According to vdW-DF2, Hf(MeCp)2Me(OMe) adsorbed on Ru(0001), with a quarter layer of O in hcp hollows (2×2) (molecular adsorbate, areal density 0.57 nm⁻²) (remark: at best metastable, as a reacted form is lower in r2SCAN+rVV10) has a shortest bond from adsorbate Hf to surface O of 2.31 Å.
At the r2SCAN+rVV10 level, HfCl4 adsorbed on the clean α-MoO3(010) surface (molecular adsorbate, areal density 0.77 nm⁻²) shows a shortest bond from adsorbate Hf to surface O of 2.36 Å and a largest change in Hf-Cl bond length on adsorption of 0.036 Å.
At the r2SCAN+rVV10 level, adsorption structure of HfI4 on dehydrated a-SiO2 bearing 1.4 free OH nm⁻² and strained, surface-exposed silicon atoms (molecular adsorbate, areal density 0.69 nm⁻²) (remark: one small patch, and a learned potential made the glass; the surface is metastable, as it has a lower form; at best metastable, as a reacted form is lower in r2SCAN+rVV10) shows a shortest bond from adsorbate Hf to surface O of 2.27 Å, a shortest hydrogen bond (O-H···I, from the surface's H to the acceptor) of 2.80 Å and a largest change in Hf-I bond length on adsorption of 0.101 Å.
According to r2SCAN+rVV10, Hf(NMe2)4 adsorbed on hydroxylated anatase TiO2(001), with 4.7 terminal OH per nm² (molecular adsorbate, areal density 0.78 nm⁻²) (remark: the real surface's reconstruction is left out; at best metastable, as a reacted form is lower in r2SCAN+rVV10) has a shortest bond from adsorbate Hf to surface O of 2.22 Å, a shortest bond from adsorbate N to surface Ti of 2.04 Å, a largest change in Hf-N bond length on adsorption of 0.323 Å, a largest change in C-N bond length on adsorption of 0.031 Å and a largest change in C-H bond length on adsorption of -0.013 Å.
At the r2SCAN+rVV10 level, HfCl4 adsorbed on Ge(100)-(2×1), with one OH and one H on each dimer, and every OH on the same side of the row (coverage 0.78 per nm², intact) (remark: at best metastable, as a reacted form is lower in r2SCAN+rVV10) shows a shortest bond from adsorbate Hf to surface O of 2.26 Å and a largest change in Hf-Cl bond length on adsorption of 0.129 Å.
At the rev-vdW-DF2 level, Hf(OMe)4 adsorbed on bare RuO2(110) (coverage 0.85 per nm², intact) shows a shortest bond from adsorbate Hf to surface O of 2.24 Å.
According to vdW-DF2, HfCl4 adsorbed on Ir(111), with a quarter layer of O in fcc hollows (2×2) (coverage 0.98 per nm², intact) has a shortest bond from adsorbate Hf to surface O of 2.14 Å.
According to r2SCAN+rVV10, HfCl4 adsorbed on hydroxylated rutile SnO2(110), with 4.7 terminal OH and 4.7 bridging OH per nm² (coverage 0.78 per nm², intact) has a shortest bond from adsorbate Hf to surface O of 2.19 Å, a shortest hydrogen bond (O-H···Cl, from the surface's H to the acceptor) of 2.04 Å and a largest change in Hf-Cl bond length on adsorption of 0.210 Å.